ordered In$_{0.6}$Ga$_{0.2}$Al$_{0.2}$Sb (space group Imm2, orthorhombic), (100) facet, t$_{film}$ = 9.0 Å by HISS -> calculated energy band gap 1.36 eV
Ag3PSe4 (space group Pmn21) by TASK -> calculated energy band gap 1.46 eV
ordered Be$_2$Hf$_{0.25}$Zr$_{0.75}$ (space group Fmmm, orthorhombic) by HSE06 hybrid DFT -> calculated energy band gap 0.00 eV
CaSc$_2$Zn$_9$ (space group C2/m, monoclinic), (100) facet, t$_{film}$ = 8.5 Å by HSE06 hybrid DFT -> calculated energy band gap 0.00 eV
MoTlOI$_4$ (space group C2, monoclinic), nanosheet, layer count 2 by HSE06 hybrid DFT (remark: not the ground state) -> calculated energy band gap 1.19 eV
Mg2STe (space group I-42d), (110) surface, 10.7 Å film by HISS -> calculated energy band gap 3.73 eV
Np2TaRh9 (space group P-3m1) by HISS (remark: doubtful: the cell isn't fully relaxed) -> calculated energy band gap 0.00 eV
Ir$_3$Zn (space group Imm2, orthorhombic), (100) facet, t$_{film}$ = 5.4 Å by DFT-LDA -> calculated energy band gap 0.00 eV
LaAu$_4$AgGa$_2$ (space group R$\bar{3}$m, rhombohedral) by r²SCAN+D4 -> calculated energy band gap 0.00 eV
Co$_2$FeSi (space group Pm$\bar{3}$m, cubic) by HSE06 hybrid DFT -> calculated energy band gap 0.00 eV
La$_3$PAs$_2$ (space group Immm, orthorhombic) by HSEsol -> calculated energy band gap 0.00 eV
GeGaSbSe (space group P3m1), sheet, 1 layer by HSE06+D3 -> calculated energy band gap 1.29 eV